crystal & space group & system & theory & result \\
\hline
Nb$_5$Ru & No. 123 & - & SCAN & electronic density of states near the Fermi level (within about 0.4 eV) 0.796 states/eV per atom \\
PbCd$_3$Se$_2$Te$_2$ & No. 6 & neutral native Se interstitial (Se$_{\mathrm{i}}$), 32-atom supercell, elemental reference states & DFT (PBEsol) & ΔE$_f$ 0.73 eV \\